Calculated properties

According to HSE12s, the Ca-La-Ru-Sn compound CaLaRu₂Sn₂ in P4mm (+3% equibiaxial strain in (001)) has a calculated band gap of 0.0 eV.
At the DFT (PBEsol) level, the Ta-Ti-Mo compound TaTi₂Mo₉ in Immm shows a formation enthalpy of -0.1 eV per atom.
At the DFT (r2SCAN) level, the Pd-In-Hf compound Pd₂InHf in P4/mmm shows a crystal density of 11.61 g/cm^3, a mean nearest-neighbour distance of 2.831 Å, a unit cell dimension a of 3.369 Å, a length of lattice vector c of 6.379 Å and a ⟨d_NN⟩ (Hf site, 8-fold coordination) of 2.793 Å.
At the MACE-MPA-0 (machine-learned potential) level, mercury indium tin iodide (HgIn₂SnI₄) in C2/m shows a V/N of 41 Å³ per atom.